DFT results

Ag1 Te3 Y4 in Cmmm by r2SCAN+rVV10 => wavelength of the dip in reflectivity 390 nm, reflectance R(λ_dip) 25 %
Cd2PtBr8 in C2/m by r2SCAN+rVV10 => electron band mass 6.40 mₑ
CoV2O6·4H2O in C2/c by r2SCAN+U => first-neighbor distance r(O–H) 0.97 Å, first-neighbor distance r(V–O) 1.65 Å, first-neighbor distance r(Co–O) 2.03 Å
Br7 Cd2 Rb3 in I4/mmm by r2SCAN+rVV10 => EFG Vzz (Cd) -2.53 ×10²¹ V/m², asymmetry parameter of the electric field gradient at Cd 0.00
Rb2KHTe in P4/mmm by r2SCAN+rVV10 => ΔEf -0.86 eV per atom
C4H12AgCsN2O8S4 in C2/c by r2SCAN+rVV10 => effective mass of holes in the b direction 8.0 mₑ, hole effective mass along [100] 47 mₑ
Mn1 Nb1 Ru1 Sn1 in F-43m by r2SCAN => logarithmic volume derivative of the magnetic moment 0.86, hydrostatic bulk modulus 172 GPa
Cs4 Np3 S8 Sc1 in R-3m by r2SCAN+rVV10 => absolute local spin moment on Np including SOC 3.48 μB, net spin magnetisation including spin-orbit coupling 11.62 μB per formula unit
Ce1 I6 Na2 in R-3 by r2SCAN+rVV10 => energy separation ΔE to the next valence band 0.02 eV
CsBaTiF6 in Imma by r2SCAN+U => m(Ti) 0.71 μB
As2 Ba2 Ge1 in P2_1/c by r2SCAN+rVV10 => conduction-band effective mass at 2° from the c axis 0.30 mₑ, effective electron mass in the b direction 0.74 mₑ, effective mass of conduction electrons along a direction inclined 2° to the reciprocal lattice vector a* 3.6 mₑ
Bi3 Cu1 Zr5 in P6_3/mcm by r2SCAN => ωp 2.86 eV, square root of the mean-square Fermi velocity 3.87 ×10⁵ m/s, product of electrical resistivity ρ and carrier mean free path λ 24.5 ×10⁻¹⁶ Ω m², lowest plasma frequency ωp 2.11 eV, maximum plasma frequency 3.97 eV, resistivity × MFP along the best axis 13.3 ×10⁻¹⁶ Ω m²